DFT results

| Crystal | Symmetry | System | Functional | Result |
|---|---|---|---|---|
| wurtzite gallium nitride | P6_3mc | Ca–In complex (Ca_Ga–In_Ga), charge +1, spin 1, about Cs symmetry, nucleus: Ca with 5 N at 2.19 to 2.90 Å, part of the defect, 2.26 Å from the atom with the most spin | HSE | ⁴³Ca quadrupolar coupling constant CQ 3.77 MHz; quadrupole asymmetry parameter 0.89; atomic spin population (Voronoi partitioning) 0.086 electrons; s-orbital spin population in the atom's PAW sphere 0.011 electrons; p contribution to the site's PAW-sphere spin magnetisation 0.020 electrons; d-projected spin magnetization within the atom's PAW sphere 0.059 electrons |
| wurtzite aluminum nitride | - | Ca–Ti complex (Ca_Al–Ti_Al), charge -1, spin 1/2, about Cs symmetry, nucleus: Ca with 5 N at 2.18 to 2.93 Å, part of the defect, 3.11 Å from the atom with the most spin | DD-PBE0 on HSE06 geometries | ⁴³Ca quadrupolar coupling constant CQ -2.06 MHz; atomic spin population (Voronoi partitioning) 0.003 electrons |
| bixbyite yttrium oxide | - | Ca–Ge complex (Ca_Y–Ge_Y), charge +2, spin 1, on the Y site with 6 O at a mean 2.28 Å and the Y site with 6 O at a mean 2.28 Å, about C1 symmetry, nucleus: Ca with 6 O at 2.30 to 2.68 Å, part of the defect, 2.38 Å from the atom with the most spin | HSE | ⁴³Ca quadrupolar coupling constant CQ -4.50 MHz; quadrupole asymmetry parameter 0.54; atomic spin population (Voronoi partitioning) -0.004 electrons; s-orbital spin population in the atom's PAW sphere -0.001 electrons; d-projected spin magnetization within the atom's PAW sphere -0.002 electrons |
| alpha-Al2O3 | R-3c | Ca on Al's site next to Ca on Al's site, charge -1, spin 1/2, about C1 symmetry, nucleus: Ca with 6 O at 2.05 to 2.40 Å, part of the defect, 2.22 Å from the atom with the most spin | PBEsol on HSE06 geometries | ⁴³Ca quadrupolar coupling constant CQ -5.30 MHz; atomic spin population (Voronoi partitioning) -0.002 electrons |